DFT results

amorphous Ga-Zn oxide (Ga:Zn = 1:2), O atom (bonded to 1 Ga and 3 Zn; 3.22 Å from the defect) at an O vacancy (charge +2; the missing O was bonded to 1 Ga and 2 Zn; nearest metals Zn at 2.3 Å, Zn at 2.6 Å, Ga at 2.9 Å, Zn at 3.1 Å and Zn at 3.1 Å) by r²SCAN (remark: such values missed their lab check; a learned potential made the glass) → electric quadrupole coupling constant C_Q of the O-17 nucleus -3.38 MHz, EFG tensor asymmetry 0.72
Mo(CO)6 on Si-CH3-terminated α-cristobalite SiO2(101) (4.9 Si-CH3 per nm²), coverage 0.61 per nm², intact by RPA+rSE@PBEsol//r2SCAN+rVV10 (remark: not checked against measurements) → adsorbate binding energy E_b (more negative = stronger binding) -0.37 eV